a free-standing Hf0.5Zr0.5O2 slab (parent phase: monoclinic P21/c, orientation: (-111), cation layers: 6) (Hf and Zr in alternate planes, bare, doped with 1 Zn for Hf and 1 O vacancy per 44 Å² cell, dopants in the outermost cation layer) was studied in r2SCAN+rVV10 (remark: not checked against measurements), where its mean change on doping in the bond vectors of cation layer 1, counted from the face near the dopants equals 0.49 Å, its mean change on doping in the bond vectors of cation layer 2, counted from the face near the dopants equals 0.10 Å, its mean change on doping in the bond vectors of cation layer 3, counted from the face near the dopants equals 0.04 Å, its mean change on doping in the bond vectors of cation layer 4, counted from the face near the dopants equals 0.02 Å, its mean change on doping in the bond vectors of cation layer 5, counted from the face near the dopants equals 0.01 Å and its mean change on doping in the bond vectors of cation layer 6, counted from the face near the dopants equals 0.01 Å. a free-standing (-111) film of 6 cation layers cut from monoclinic (P21/c) Hf0.5Zr0.5O2 (Hf and Zr in alternate planes, bare, doped with 2 In for Hf and 1 O vacancy per 44 Å² cell, dopants in the outermost cation layer) was studied in r2SCAN+rVV10 (remark: not checked against measurements), where its mean change on doping in the bond vectors of cation layer 1, counted from the face near the dopants equals 0.40 Å, its mean change on doping in the bond vectors of cation layer 2, counted from the face near the dopants equals 0.08 Å, its mean change on doping in the bond vectors of cation layer 3, counted from the face near the dopants equals 0.02 Å, its mean change on doping in the bond vectors of cation layer 4, counted from the face near the dopants equals 0.01 Å, its mean change on doping in the bond vectors of cation layer 5, counted from the face near the dopants equals 0.00 Å and its mean change on doping in the bond vectors of cation layer 6, counted from the face near the dopants equals 0.00 Å. a free-standing (001) film of 6 cation layers cut from polar orthorhombic (Pca21) ZrO2 (polar axis c, 1×2 cell, with 2 × (OH⁻ added on the positive face and H⁺ added on the negative face), doped with 1 Mg for Zr and 1 O vacancy per 53 Å² cell, dopants in the middle layers) was studied in r2SCAN+rVV10 (remark: not checked against measurements; the doped film is only metastable), where its average bond-vector change from doping in cation layer 1, counting from the positively polarized face equals 0.02 Å, its average bond-vector change from doping in cation layer 2, counting from the positively polarized face equals 0.04 Å, its average bond-vector change from doping in cation layer 3, counting from the positively polarized face equals 0.16 Å, its average bond-vector change from doping in cation layer 4, counting from the positively polarized face equals 0.33 Å, its average bond-vector change from doping in cation layer 5, counting from the positively polarized face equals 0.55 Å and its average bond-vector change from doping in cation layer 6, counting from the positively polarized face equals 0.50 Å. a substrate-free SnO2 film (tetragonal rutile, P42/mnm) with (110) orientation and 6 layers of cations (2×1 cell, bare, doped with 1 Ti for Sn per 43 Å² cell, dopants in the outermost cation layer) was studied in r2SCAN+rVV10 (remark: not checked against measurements), where its mean change on doping in the bond vectors of cation layer 1, counted from the face near the dopants equals 0.08 Å, its mean change on doping in the bond vectors of cation layer 2, counted from the face near the dopants equals 0.01 Å, its mean change on doping in the bond vectors of cation layer 3, counted from the face near the dopants equals 0.00 Å, its mean change on doping in the bond vectors of cation layer 4, counted from the face near the dopants equals 0.00 Å, its mean change on doping in the bond vectors of cation layer 5, counted from the face near the dopants equals 0.00 Å and its mean change on doping in the bond vectors of cation layer 6, counted from the face near the dopants equals 0.00 Å. Within r2SCAN+rVV10, a slab model of the orthorhombic Pca21 HfO2 (100) surface (free-standing, 6 cation layers) (polar axis c, 1×2 cell, bare, doped with 1 Si for Hf per 51 Å² cell, dopants in the middle layers) (remark: not checked against measurements; includes the doped film's leaving its phase) is found to have a mean doping-induced bond-vector change in cation layer 1 from the surface, averaged over both faces of 0.39 Å, a mean doping-induced bond-vector change in cation layer 2 from the surface, averaged over both faces of 0.58 Å and a mean doping-induced bond-vector change in cation layer 3 from the surface, averaged over both faces of 0.70 Å. Within r2SCAN+rVV10, a free-standing (001) film of 6 cation layers cut from polar orthorhombic (Pca21) HfO2 (polar axis c, 1×2 cell, with 2 × (OH⁻ added on the positive face and H⁺ added on the negative face), doped with 1 Ca for Hf and 1 O vacancy per 52 Å² cell, dopants in the outermost cation layer at the polarization's positive face) (remark: not checked against measurements) is found to have an average bond-vector change from doping in cation layer 1, counting from the positively polarized face of 0.91 Å, an average bond-vector change from doping in cation layer 2, counting from the positively polarized face of 0.27 Å, an average bond-vector change from doping in cation layer 3, counting from the positively polarized face of 0.07 Å, an average bond-vector change from doping in cation layer 4, counting from the positively polarized face of 0.03 Å, an average bond-vector change from doping in cation layer 5, counting from the positively polarized face of 0.02 Å and an average bond-vector change from doping in cation layer 6, counting from the positively polarized face of 0.01 Å. Within r2SCAN+rVV10, a free-standing (010) film of 6 cation layers cut from polar orthorhombic (Pca21) ZrO2 (polar axis c, 2×1 cell, bare, doped with 2 Gd for Zr and 1 O vacancy per 54 Å² cell, dopants in the middle layers) (remark: not checked against measurements; the doped film is only metastable) is found to have a mean doping-induced bond-vector change in cation layer 1 from the surface, averaged over both faces of 0.17 Å, a mean doping-induced bond-vector change in cation layer 2 from the surface, averaged over both faces of 0.41 Å and a mean doping-induced bond-vector change in cation layer 3 from the surface, averaged over both faces of 0.30 Å. a t-HfO2 (101) slab in vacuum (P42/nmc, 6 cation layers) (indexed on a 3.6 × 3.6 × 5.2 Å cell, 1×2 cell, bare, doped with 2 La for Hf and 1 O vacancy per 89 Å² cell, dopants in the outermost cation layer) was studied in r2SCAN+rVV10 (remark: not checked against measurements; the doped film is only metastable), where its mean change on doping in the bond vectors of cation layer 1, counted from the face near the dopants equals 0.49 Å, its mean change on doping in the bond vectors of cation layer 2, counted from the face near the dopants equals 0.30 Å, its mean change on doping in the bond vectors of cation layer 3, counted from the face near the dopants equals 0.19 Å, its mean change on doping in the bond vectors of cation layer 4, counted from the face near the dopants equals 0.15 Å, its mean change on doping in the bond vectors of cation layer 5, counted from the face near the dopants equals 0.15 Å and its mean change on doping in the bond vectors of cation layer 6, counted from the face near the dopants equals 0.15 Å. a freestanding (10-10)-oriented film of wurtzite AlN (P63mc, 6 cation layers thick) (3×2 cell, bare, doped with 1 In for Al per 92 Å² cell, dopants in the second cation layer) was studied in r2SCAN+rVV10 (remark: not checked against measurements), where its mean change on doping in the bond vectors of cation layer 1, counted from the face near the dopants equals 0.05 Å, its mean change on doping in the bond vectors of cation layer 2, counted from the face near the dopants equals 0.06 Å, its mean change on doping in the bond vectors of cation layer 3, counted from the face near the dopants equals 0.02 Å, its mean change on doping in the bond vectors of cation layer 4, counted from the face near the dopants equals 0.00 Å, its mean change on doping in the bond vectors of cation layer 5, counted from the face near the dopants equals 0.00 Å and its mean change on doping in the bond vectors of cation layer 6, counted from the face near the dopants equals 0.00 Å. a free-standing (001) film of 6 cation layers cut from antipolar orthorhombic (Pbca) Hf0.5Zr0.5O2 (indexed on a 10.0 × 5.2 × 5.1 Å cell, Hf and Zr in alternate planes, bare, doped with 1 Ti for Hf per 53 Å² cell, dopants in the middle layers) was studied in r2SCAN+rVV10 (remark: not checked against measurements), where its mean doping-induced bond-vector change in cation layer 1 from the surface, averaged over both faces equals 0.01 Å, its mean doping-induced bond-vector change in cation layer 2 from the surface, averaged over both faces equals 0.03 Å and its mean doping-induced bond-vector change in cation layer 3 from the surface, averaged over both faces equals 0.04 Å. Within r2SCAN+rVV10, a free-standing (01-12) film of 8 cation layers cut from α (corundum, R-3c) Al2O3 (indexed on a 4.8 × 4.8 × 13.0 Å cell, 2×2 cell, bare, doped with 2 Mg for Al and 1 O vacancy per 97 Å² cell, dopants in the outermost cation layer) (remark: not checked against measurements) is found to have a mean change on doping in the bond vectors of cation layer 1, counted from the face near the dopants of 0.23 Å, a mean change on doping in the bond vectors of cation layer 2, counted from the face near the dopants of 0.12 Å, a mean change on doping in the bond vectors of cation layer 3, counted from the face near the dopants of 0.03 Å, a mean change on doping in the bond vectors of cation layer 4, counted from the face near the dopants of 0.01 Å, a mean change on doping in the bond vectors of cation layer 5, counted from the face near the dopants of 0.00 Å and a mean change on doping in the bond vectors of cation layer 6, counted from the face near the dopants of 0.00 Å. a free-standing HfO2 slab (parent phase: monoclinic P21/c, orientation: (001), cation layers: 6) (2×1 cell, bare, doped with 1 Y for Hf and 1 interstitial H per 53 Å² cell, dopants in the middle layers) was studied in r2SCAN+rVV10 (remark: not checked against measurements), where its mean doping-induced bond-vector change in cation layer 1 from the surface, averaged over both faces equals 0.02 Å, its mean doping-induced bond-vector change in cation layer 2 from the surface, averaged over both faces equals 0.04 Å and its mean doping-induced bond-vector change in cation layer 3 from the surface, averaged over both faces equals 0.08 Å. a free-standing (-111) film of 6 cation layers cut from monoclinic (P21/c) HfO2 (bare, doped with 2 In for Hf and 1 O vacancy per 44 Å² cell, dopants in the second cation layer) was studied in r2SCAN+rVV10 (remark: not checked against measurements; includes a move of the O vacancy to the surface), where its mean change on doping in the bond vectors of cation layer 1, counted from the face near the dopants equals 0.82 Å, its mean change on doping in the bond vectors of cation layer 2, counted from the face near the dopants equals 0.37 Å, its mean change on doping in the bond vectors of cation layer 3, counted from the face near the dopants equals 0.15 Å, its mean change on doping in the bond vectors of cation layer 4, counted from the face near the dopants equals 0.07 Å, its mean change on doping in the bond vectors of cation layer 5, counted from the face near the dopants equals 0.04 Å and its mean change on doping in the bond vectors of cation layer 6, counted from the face near the dopants equals 0.03 Å. a slab model of the orthorhombic Pca21 Hf0.5Zr0.5O2 (111) surface (free-standing, 6 cation layers) (polar axis c, Hf and Zr in alternate planes, with 1 × (OH⁻ added on the positive face and H⁺ added on the negative face), doped with 1 Ge for Hf per 45 Å² cell, dopants in the middle layers) was studied in r2SCAN+rVV10 (remark: not checked against measurements), where its average bond-vector change from doping in cation layer 1, counting from the positively polarized face equals 0.01 Å, its average bond-vector change from doping in cation layer 2, counting from the positively polarized face equals 0.02 Å, its average bond-vector change from doping in cation layer 3, counting from the positively polarized face equals 0.08 Å, its average bond-vector change from doping in cation layer 4, counting from the positively polarized face equals 0.22 Å, its average bond-vector change from doping in cation layer 5, counting from the positively polarized face equals 0.08 Å and its average bond-vector change from doping in cation layer 6, counting from the positively polarized face equals 0.02 Å. Within r2SCAN+rVV10, a free-standing (0001)-cut membrane of corundum-structured Al2O3 (R-3c) comprising 7 cationic layers (indexed on a 4.8 × 4.8 × 13.0 Å cell, 2×2 cell, bare, doped with 1 La for Al per 78 Å² cell, dopants in the second cation layer) (remark: not checked against measurements) is found to have a mean change on doping in the bond vectors of cation layer 1, counted from the face near the dopants of 0.37 Å, a mean change on doping in the bond vectors of cation layer 2, counted from the face near the dopants of 0.32 Å, a mean change on doping in the bond vectors of cation layer 3, counted from the face near the dopants of 0.06 Å, a mean change on doping in the bond vectors of cation layer 4, counted from the face near the dopants of 0.02 Å, a mean change on doping in the bond vectors of cation layer 5, counted from the face near the dopants of 0.00 Å and a mean change on doping in the bond vectors of cation layer 6, counted from the face near the dopants of 0.00 Å. a free-standing ZrO2 slab (parent phase: monoclinic P21/c, orientation: (-111), cation layers: 6) (bare, doped with 1 Si for Zr per 44 Å² cell, dopants in the outermost cation layer) was studied in r2SCAN+rVV10 (remark: not checked against measurements), where its mean change on doping in the bond vectors of cation layer 1, counted from the face near the dopants equals 0.62 Å, its mean change on doping in the bond vectors of cation layer 2, counted from the face near the dopants equals 0.12 Å, its mean change on doping in the bond vectors of cation layer 3, counted from the face near the dopants equals 0.05 Å, its mean change on doping in the bond vectors of cation layer 4, counted from the face near the dopants equals 0.02 Å, its mean change on doping in the bond vectors of cation layer 5, counted from the face near the dopants equals 0.01 Å and its mean change on doping in the bond vectors of cation layer 6, counted from the face near the dopants equals 0.01 Å. a free-standing (110) film of 6 cation layers cut from rutile (P42/mnm) TiO2 (2×1 cell, bare, doped with 1 Zn for Ti and 1 O vacancy per 38 Å² cell, dopants in the outermost cation layer) was studied in r2SCAN+rVV10 (remark: not checked against measurements), where its mean change on doping in the bond vectors of cation layer 1, counted from the face near the dopants equals 0.44 Å, its mean change on doping in the bond vectors of cation layer 2, counted from the face near the dopants equals 0.14 Å, its mean change on doping in the bond vectors of cation layer 3, counted from the face near the dopants equals 0.08 Å, its mean change on doping in the bond vectors of cation layer 4, counted from the face near the dopants equals 0.04 Å, its mean change on doping in the bond vectors of cation layer 5, counted from the face near the dopants equals 0.02 Å and its mean change on doping in the bond vectors of cation layer 6, counted from the face near the dopants equals 0.01 Å. Within r2SCAN+rVV10, a free-standing Hf0.5Zr0.5O2 slab (parent phase: monoclinic P21/c, orientation: (-111), cation layers: 6) (Hf and Zr in alternate planes, bare, doped with 1 Y for Hf and 1 interstitial H per 44 Å² cell, dopants in the outermost cation layer) (remark: not checked against measurements) is found to have a mean change on doping in the bond vectors of cation layer 1, counted from the face near the dopants of 0.20 Å, a mean change on doping in the bond vectors of cation layer 2, counted from the face near the dopants of 0.05 Å, a mean change on doping in the bond vectors of cation layer 3, counted from the face near the dopants of 0.02 Å, a mean change on doping in the bond vectors of cation layer 4, counted from the face near the dopants of 0.01 Å, a mean change on doping in the bond vectors of cation layer 5, counted from the face near the dopants of 0.00 Å and a mean change on doping in the bond vectors of cation layer 6, counted from the face near the dopants of 0.00 Å. a slab model of the orthorhombic Pca21 ZrO2 (001) surface (free-standing, 6 cation layers) (polar axis c, 1×2 cell, with 2 × (OH⁻ added on the positive face and H⁺ added on the negative face), doped with 2 Ga for Zr and 1 O vacancy per 53 Å² cell, dopants in the outermost cation layer at the polarization's positive face) was studied in r2SCAN+rVV10 (remark: not checked against measurements; includes a lasting rearrangement of the host), where its average bond-vector change from doping in cation layer 1, counting from the positively polarized face equals 0.46 Å, its average bond-vector change from doping in cation layer 2, counting from the positively polarized face equals 0.14 Å, its average bond-vector change from doping in cation layer 3, counting from the positively polarized face equals 0.05 Å, its average bond-vector change from doping in cation layer 4, counting from the positively polarized face equals 0.02 Å, its average bond-vector change from doping in cation layer 5, counting from the positively polarized face equals 0.01 Å and its average bond-vector change from doping in cation layer 6, counting from the positively polarized face equals 0.00 Å. Within r2SCAN+rVV10, a slab model of the orthorhombic Pca21 ZrO2 (100) surface (free-standing, 6 cation layers) (polar axis c, 1×2 cell, bare, doped with 1 La for Zr and 1 F for O per 51 Å² cell, dopants in the outermost cation layer) (remark: not checked against measurements; the doped film is only metastable) is found to have a mean change on doping in the bond vectors of cation layer 1, counted from the face near the dopants of 0.31 Å, a mean change on doping in the bond vectors of cation layer 2, counted from the face near the dopants of 0.11 Å, a mean change on doping in the bond vectors of cation layer 3, counted from the face near the dopants of 0.03 Å, a mean change on doping in the bond vectors of cation layer 4, counted from the face near the dopants of 0.01 Å, a mean change on doping in the bond vectors of cation layer 5, counted from the face near the dopants of 0.01 Å and a mean change on doping in the bond vectors of cation layer 6, counted from the face near the dopants of 0.00 Å. Within r2SCAN+rVV10, a slab model of the orthorhombic Pca21 ZrO2 (100) surface (free-standing, 6 cation layers) (polar axis c, 1×2 cell, bare, doped with 1 Ti for Zr per 51 Å² cell, dopants in the outermost cation layer) (remark: not checked against measurements) is found to have a mean change on doping in the bond vectors of cation layer 1, counted from the face near the dopants of 0.52 Å, a mean change on doping in the bond vectors of cation layer 2, counted from the face near the dopants of 0.24 Å, a mean change on doping in the bond vectors of cation layer 3, counted from the face near the dopants of 0.10 Å, a mean change on doping in the bond vectors of cation layer 4, counted from the face near the dopants of 0.03 Å, a mean change on doping in the bond vectors of cation layer 5, counted from the face near the dopants of 0.01 Å and a mean change on doping in the bond vectors of cation layer 6, counted from the face near the dopants of 0.01 Å. Within r2SCAN+rVV10, a free-standing HfO2 slab (parent phase: monoclinic P21/c, orientation: (-111), cation layers: 6) (bare, doped with 2 Gd for Hf and 1 O vacancy per 44 Å² cell, dopants in the outermost cation layer) (remark: not checked against measurements) is found to have a mean change on doping in the bond vectors of cation layer 1, counted from the face near the dopants of 0.47 Å, a mean change on doping in the bond vectors of cation layer 2, counted from the face near the dopants of 0.08 Å, a mean change on doping in the bond vectors of cation layer 3, counted from the face near the dopants of 0.02 Å, a mean change on doping in the bond vectors of cation layer 4, counted from the face near the dopants of 0.01 Å, a mean change on doping in the bond vectors of cation layer 5, counted from the face near the dopants of 0.01 Å and a mean change on doping in the bond vectors of cation layer 6, counted from the face near the dopants of 0.01 Å. Within r2SCAN+rVV10, a slab model of the orthorhombic Pca21 ZrO2 (010) surface (free-standing, 6 cation layers) (polar axis c, 2×1 cell, bare, doped with 2 N for O and 1 O vacancy per 54 Å² cell, dopants in the second cation layer) (remark: not checked against measurements; the doped film is only metastable) is found to have a mean change on doping in the bond vectors of cation layer 1, counted from the face near the dopants of 0.26 Å, a mean change on doping in the bond vectors of cation layer 2, counted from the face near the dopants of 0.51 Å, a mean change on doping in the bond vectors of cation layer 3, counted from the face near the dopants of 0.40 Å, a mean change on doping in the bond vectors of cation layer 4, counted from the face near the dopants of 0.31 Å, a mean change on doping in the bond vectors of cation layer 5, counted from the face near the dopants of 0.17 Å and a mean change on doping in the bond vectors of cation layer 6, counted from the face near the dopants of 0.05 Å.